Calculations on the gas-phase reaction CH3CH(CH3)CH3 → CH3C(CH2)CH3 + H2 with r²SCAN+rVV10//PBE0-D3(BJ) (remark: not checked against measurements) yield a reaction enthalpy at 298 K of 121.5 kJ/mol.